Simulation summary

ωB97M-V/SMD//B3LYP-D4 run on aqueous cleavage of the Si-Si bond of Si(SiH3)(PH2)(OH)-SiH3 (a cluster model of silicon with phosphorus) by F⁻, plus 3 explicit H2O, etchant conc. 1 M, proceeding associatively (remark: this method missed its lab check) finished: gas-phase ΔE_el part of the activation Gibbs energy at 25 °C = -94.9 kJ mol⁻¹, continuum solvation contribution to ΔG‡ at 25 °C = 95.9 kJ mol⁻¹, zero-point energy contribution to the Gibbs free energy of activation at 25 °C = 6.7 kJ mol⁻¹, thermal enthalpy part of the Gibbs energy barrier at 25 °C = -1.9 kJ mol⁻¹, −TΔ‡S (25 °C) = 59.5 kJ mol⁻¹